DFT results

orthorhombic B$_4$CrGd (Cmmm) was studied in r²SCAN, where its shear modulus of elasticity equals 205.8 GPa and its Young's modulus equals 459 GPa.
tetragonal CsHg$_4$P$_3$ (P4/mmm) was studied in r2SCAN+rVV10, where its shear modulus of elasticity equals 9.1 GPa and its Young's modulus equals 25 GPa.
rhombohedral AlMn$_3$O$_8$Tl (R3m) was studied in r2SCAN+rVV10, where its shear modulus of elasticity equals 34 GPa and its Young's modulus equals 87 GPa.
Within r²SCAN, hexagonal GeNiSc (P6$_3$/mmc) is found to have a shear modulus of elasticity of 60 GPa and a Young's modulus of 155 GPa.